DFT results

bare Mo(110), ordered monolayer of the amine C4H11N (R-NH2 → RNH2*, R = butyl), 4.09 molecules per nm², 2 per cell by r2SCAN+rVV10 on rev-vdW-DF2 geometries (remark: this kind of calculation missed its lab check; such changes were mostly too negative) → change in work function on coating -2.61 eV
HfCl4 adsorbed on Si0.5Ge0.5(100)-(2×1), with one H on each dimer atom, coverage 0.82 per nm², intact by RPA@PBEsol//r2SCAN+rVV10 (remark: not checked against measurements; one random arrangement of the alloy) → adsorption energy (negative if bound) -0.45 eV
Mo_4 cluster on α-cristobalite SiO2(101) (2.4 OSiMe3/nm², 2.4 OH/nm²), most favorable adsorption geometry found, cluster unreacted with the surface by PBEsol (remark: the same calculation in r2SCAN+rVV10 missed its lab check; an atom lies within the surface; may include a change of the surface itself; rests on an intact structure that is metastable against reacting with the surface; the program warned about an electronic state) → energy to detach one atom as an isolated adatom 5.05 eV
isolated Tc⁰–Ta⁰ atom pair, lowest electronic state found, head-on collision, vs. center-of-mass energy by scalar-relativistic ωB97M-V (remark: not checked against measurements; lacks spin-orbit coupling, which matters here) → distance of closest approach (at 1 eV) 1.641 Å, distance of closest approach (at 3 eV) 1.596 Å, distance of closest approach (at 10 eV) 1.496 Å, distance of closest approach (at 30 eV) 1.349 Å, distance of closest approach (at 100 eV) 1.140 Å
gas-phase dissociative ionization e⁻ + AlCl2(OMe) → AlCl2 + OCH3⁺ (rearranged) + 2 e⁻ by r2SCAN-D4//ωB97X-D3(BJ) (remark: not checked against measurements) → thermochemical threshold energy at 0 K 11.97 eV
In-doped wurtzite GaN with In on 8.33% of cation sites, (0001) layer biaxially strained by -1%, one quasi-random Ga44In4N48 structure, one polar domain by r2SCAN+rVV10 (remark: this method missed its lab check) → piezoelectric constant d33,f of a clamped film (along its normal) 1.82 pm/V
an O vacancy in amorphous InGaZnO4 (cooled at 3 K/ps), 168-atom sample no. 8 by DD-PBE0 + transition-state theory with r2SCAN prefactors (remark: a learned potential made the glass; not checked against measurements; corrected for the glass's own relaxation) → activation energy of the defect's diffusivity (charge +2, 100 to 400 °C) 1.62 eV, log10 of the diffusivity's Arrhenius prefactor in cm²/s (charge +2, 100 to 400 °C) -1.6
an isolated pair of neutral Ga and Nb atoms, lowest electronic state found, relative to the separate atoms by scalar-relativistic Hartree-Fock (remark: not checked against measurements) → interaction energy (2.2 Å apart) 0.429 eV, interaction energy (2.4 Å apart) -0.312 eV
isolated slab with 8 metal-atom layers built from bulk ferroelectric Pca21 Hf0.5Zr0.5O2 in the (001) orientation, polar axis along c, alternating Hf and Zr planes, 2 H2O adsorbed on each surface and 1 H⁺ transferred from the positive to the negative surface per 26 Å² cell by LDA on r2SCAN+rVV10 geometries (remark: not checked against measurements) → surface energy (mean of both faces, relative to the crystal and free H2O at 0 K) -0.61 J/m2, energy relative to the bulk monoclinic (P21/c) phase and free H2O at 0 K -83.0 meV per cation, energy of the crystal that it was cut from relative to the bulk monoclinic (P21/c) phase 43.9 meV per cation
interstitial H near the interface of monoclinic ZrO2(001) on amorphous SiO2, 4.7 Å into the monoclinic ZrO2 from interface 1, bonded to 1 O at charge +1, bonded to 3 Zr at charge -1, Fermi level at the VBM of monoclinic ZrO2, against H2 molecules by HISS (remark: one site in one model; the H stays a proton, with its electrons on the stack's own atoms; not checked against measurements) → formation energy (charge 0) 2.34 eV
β-ZrF4(100) surface, reaction Zr* + CH3CN(g) → Zr(CH3CN)* at a top Zr atom (originally bonded to 6 F), surface unit cell of 1.54 nm² by ωB97M-V//r2SCAN+rVV10 (remark: not checked against measurements) → reaction energy of the ligand's uptake -1.57 eV
bare Si(100), with buckled dimers (p(2×2)), Cl atom (in ClSi; bonded to Si) of reacted SiCl2 (split into ClSi (on Si) and Cl (on Si)), coverage 0.85 per nm² by HSE06 ΔSCF on r2SCAN+rVV10 geometries (remark: not checked against measurements; other products may be lower) → core-level Cl 2p3/2 binding-energy shift (relative to Cl bonded to Si in gaseous SiCl2) -1.77 eV
a Si vacancy near the interface of SiO2 on the polar faces of 4H-SiC (model 4), 3.8 Å into the 4H-SiC from interface 2, the C face, (000-1), of 4H-SiC against SiO2, at a site bonded to 4 C by HSE06 (remark: one site in one model; a metastable level; the defect moves or rebonds away from this site; this method missed its lab check) → transition level above valence band of 4H-SiC (+1/-1) 2.04 eV
diamond-cubic Ge in Fd-3m, B on Ge's site, at the measured lattice, charge -1, atom: Ge with 1 B at 2.14 Å and 3 Ge at 2.48 to 2.49 Å, 2.1 Å from the defect by HSE06 ΔSCF on r2SCAN geometries (remark: such values missed their lab check; one k-point can split like atoms by about 0.3 eV) → core-level Ge 2p binding-energy shift (relative to the perfect crystal) -0.27 eV
polar orthorhombic (Pca21) ZrO2 with La on 6.25% of the cation sites and compensating vacancies on 1.56% of the O sites, (001) film at 0% biaxial strain, one quasi-random Zr30La2O63 cell by r2SCAN+rVV10 → density 6.038 g/cm³, effective polar phonon frequency 292 cm-1
wurtzite ZnO in P63mc, N on O's site next to interstitial Zn, charge +2, spin 1/2, about C1 symmetry, nucleus: Zn with 3 O at 1.88 to 2.04 Å, 1 N at 2.04 Å and 1 Zn at 2.51 Å, 2.04 Å from the atom with the most spin by PBEsol on HSE06 geometries (remark: the isotropic part lacks core polarization) → isotropic ⁶⁷Zn hyperfine coupling a -11.7 MHz, axial ⁶⁷Zn hyperfine coupling b (A∥ = a + 2b) 1.91 MHz
decomposition of adsorbed SiH3N(C(CH3)(NCH(CH3)2))(CH(CH3)2) to adsorbed N,N'-diisopropylacetamidinate and adsorbed SiH3 on Co(0001), iPr-amd: N,N'-diisopropylacetamidinate by RPBE//rev-vdW-DF2 (remark: not checked against measurements) → reaction energy (each species adsorbed separately) -0.82 eV
gaseous (SiCl3)2O, name: hexachlorodisiloxane by r2SCAN-D4//ωB97X-D3(BJ) (remark: not checked against measurements) → anion vertical detachment energy 3.11 eV
Si-terminated TiSi(210) slab with SiBr4 adsorbed (bulk axes b < c < a) by optB88-vdW//rev-vdW-DF2 (remark: the same calculation in rev-vdW-DF2 missed its lab check on binding energies) → harmonic free energy of adsorption at 10 Pa (200 °C) 0.38 eV, harmonic free energy of adsorption at 10 Pa (300 °C) 0.63 eV, harmonic free energy of adsorption at 10 Pa (400 °C) 0.88 eV
beta-Ga2O3 in C2/m, monoclinic, substitutional Cr impurity at the Ga site, Ga site with 6 O ligands, mean bond length 2.00 Å, net spin moment 2 μB when the charge is +1 and 3 μB when it is 0 by DD-r2SCAN (remark: such values missed their lab check) → emission width at 0 K (electron capture at charge +1) 0.62 eV
clean monoclinic HfO2(001) substrate after CH4 adsorption, molecularly adsorbed at 0.95 per nm² by rev-vdW-DF2//r2SCAN+rVV10 (remark: the surface is metastable, as it has a lower form) → adsorption energy (negative if bound) -0.17 eV
Ti in P6_3/mmc, hexagonal, randomly placed Al atoms on Ti sites, concentration of 6.2 per 100 host sites by PBEsol → density of states at the Fermi level 0.95 states/(eV atom)
isolated Re⁰–Re⁰ atom pair, state: lowest found, energy reference: free atoms by scalar-relativistic LDA (remark: not checked against measurements) → interaction energy (0.45 Å apart) 7400.7 eV, interaction energy (0.5 Å apart) 5200.8 eV, interaction energy (0.6 Å apart) 2619.5 eV, interaction energy (0.7 Å apart) 1416.7 eV, interaction energy (0.8 Å apart) 800.0 eV, interaction energy (0.9 Å apart) 462.7 eV
the reaction SiHCH2CHCH2* → CH2CHCH2* + SiH* on Si-terminated MnP-type RhSi(011) (axes b < a < c) by harmonic transition-state theory on RPBE//rev-vdW-DF2 → log10 of the forward rate constant in s⁻¹ (200 °C) 11.8, log10 of the forward rate constant in s⁻¹ (300 °C) 12.2, log10 of the forward rate constant in s⁻¹ (400 °C) 12.6, log10 of the backward rate constant in s⁻¹ (300 °C, per site at unit coverages) 11.3
H interstitial near the interface of pseudomorphic Al0.25Ga0.75N with GaN(0001), 5.0 Å into the Al0.25Ga0.75N from interface 1, the Ga face, (0001), of GaN against Al0.25Ga0.75N, bonded to 1 N at charge +1, bonded to 1 Al + 2 Ga at charge -1 by HSE06 (remark: one site in one model; one charge is only metastable; this method missed its lab check) → transition level above valence band of GaN (+1/0) 3.58 eV, transition level below conduction band of GaN (+1/0) -0.36 eV, transition level above valence band of Al0.25Ga0.75N (+1/0) 3.74 eV, transition level below conduction band of Al0.25Ga0.75N (+1/0) -0.03 eV
CuAl2 in I4/mcm, tetragonal, Al on the Cu site by RPBE + dilute-defect thermodynamics (remark: not checked against measurements) → effective (Arrhenius) formation energy at 300 °C (stoichiometric crystal) 0.57 eV, effective (Arrhenius) formation energy at 300 °C (0.2 at.% excess Al) 0.00 eV, effective (Arrhenius) formation energy at 300 °C (0.2 at.% excess Cu) 1.15 eV
gaseous GeMe3(NEt2), name: (diethylamino)trimethylgermane by ωB97M-V//ωB97X-D3(BJ) (remark: not checked against measurements) → vertical ionization energy 7.53 eV, adiabatic ionization energy 7.07 eV
β-Si3N4 in P63/m, vacancy of N, on the N site with 3 Si neighbours at a mean 1.73 Å, net spin 0 μB at charge +1 and 1 μB at charge 0 by DD-r2SCAN (remark: such values missed their lab check) → vertical emission energy if radiative (electron capture at charge +1) 2.41 eV, vertical photoionization energy (electron release from charge 0) 4.64 eV, vertical emission energy if radiative (hole capture at charge 0) 2.31 eV, vertical photoionization energy (hole release from charge +1) 4.54 eV
atomic N adsorbed on hydroxylated rutile SnO2(110), with 4.7 terminal OH and 4.7 bridging OH per nm², coverage of 0.78 nm⁻² by rev-vdW-DF2//r2SCAN+rVV10 (remark: not checked against measurements; the gap nearly closes, so it's sensitive to the cell and method; a lower structure may have been missed; depends on the slab's thickness; at best metastable, as a reacted form is lower in r2SCAN+rVV10; a bond of the surface opens) → adsorption energy (negative if bound) -1.67 eV, adsorption energy (against half a free N2 molecule) 3.49 eV
otherwise clean GaAs(001)-β2(2×4), reaction H2(g) + CH3* → H* + CH4(g) (exchange with a surface group; the molecule's H atom bonds to the surface group's C atom, and the rest of the molecule stays on the surface) at a surface Ga atom at the trench's edge, a neighbouring As bears H, 2.55 nm² cell by ωB97M-V//r2SCAN+rVV10 (remark: not checked against measurements) → adsorption energy before reaction (negative if bound) -0.12 eV, reaction energy (from the separated reactants to the separated products) -0.28 eV, reaction energy (from the separated reactants to the adsorbed products, before desorption) -0.54 eV, desorption energy of the gaseous product 0.26 eV
a-In–Ga–Zn–O with cation ratio In:Ga:Zn = 3:1:2, O atom (bonded to 3 In and 1 Zn; 3.73 Å from the defect) at interstitial H (charge +1; as a hydroxyl; nearest metals Zn at 2.3 Å, Zn at 2.3 Å, In at 2.6 Å, In at 2.9 Å and In at 3.0 Å) by LAK on r2SCAN geometries (remark: such values missed their lab check; a learned potential made the glass) → quadrupole coupling C_Q of ¹⁷O -2.59 MHz
a-In–Ga–Zn–O with cation ratio In:Ga:Zn = 5:1:6, O atom (bonded to 2 In, 1 Ga and 1 Zn; 2.64 Å from the defect) at an O vacancy holding one H (charge -1; as H on metal; the missing O was bonded to 1 In, 1 Ga and 2 Zn; nearest metals Zn at 2.0 Å, In at 2.1 Å, Zn at 2.3 Å, Ga at 2.4 Å and Zn at 2.9 Å) by LAK on r2SCAN geometries (remark: such values missed their lab check; a learned potential made the glass; it may ionize in a larger cell; metals trap two of the electrons, and in HSE06 such forms are almost never as stable as charge +1) → quadrupole coupling C_Q of ¹⁷O 3.04 MHz